Computed values

r2SCAN+rVV10 predicts that SrCd2Sb2 [P-3m1] has a lowest antisite pair formation energy of 2.25 eV.
r²SCAN predicts that calcite CaCO3 [R-3c] has a formation energy per atom of -2.43 eV/atom. Experiment gives it a formation enthalpy of -1206.9 kJ/mol (298 K).
r²SCAN gives a (10-11)-oriented AgAu surface [No. 166] a vacuum work function of 4.66 eV.
r²SCAN predicts that a (100)-oriented YRhGa surface [No. 62] has a vacuum work function of 2.80 eV.
r²SCAN predicts that Ra5YO6 [C2/m] has a net spin moment of 0.00 μ_B/atom.
r²SCAN predicts that the (210) surface of LiSrBi [Pnma] has a surface energy σ of 0.58 J/m^2.
r²SCAN gives SrMgO2 [No. 152] a volume per atom of 15.3 Å³/atom.
r2SCAN+rVV10 gives Ti2Ga2Al [No. 83] a volume per atom of 15.4 Å³/atom.